Computed values

Q: What does r²SCAN+rVV10 give for BaCaMgSbP [Cmc21]?
A: The mean onsite force constant of the barium atoms is 66 N/m, the mean onsite force constant of the calcium atoms is 70 N/m, the mean onsite force constant of the magnesium atoms is 81 N/m, the mean onsite force constant of the antimony atoms is 89 N/m and the mean onsite force constant of the phosphorus atoms is 92 N/m.